Computed values

Compound; Symmetry; Case; Functional; Mean outward shift of the defect site's first shell of neighbours [Å]; Largest shift of a host atom [Å]
trigonal lanthanum lutetium oxide; P-3m1; neutral oxygen monovacancy (12-fold site), 30-site supercell; GGA-PBEsol; 0.021; 0.069
tetragonal Al2 Ni1 Ru1; P4/mmm; neutral ruthenium monovacancy, -3% biaxial strain in the (001) plane, 32-atom supercell; GGA-PBEsol; -0.042; 0.067
TiIrO4; Cmmm; neutral O vacancy (next to 2 Ir and 1 Ti), 24-atom cell; GGA-PBE; -0.031; 0.088
Nb2CP MAX phase; -; neutral phosphorus monovacancy, 32-site supercell; r²SCAN; 0.038; 0.051
trigonal As1 B1 In1 Sb1; P3m1; neutral antimony on the arsenic site, 36-site supercell; GGA-PBE; 0.147; 0.147
monoclinic Cd1 Se1 Te1 Zn1; Cm; neutral zinc on the cadmium site (site 2 of 3), 24-site supercell; r²SCAN; -0.134; 0.172
monoclinic ordered InP0.5As0.5; Pm; neutral indium on the phosphorus site (site 3 of 3), 24-site supercell; GGA-PBEsol; 0.169; 0.184
tetragonal Co1 Cu1 Ni1; I4mm; neutral nickel monovacancy, 27-site supercell; GGA-PBEsol; -0.028; 0.057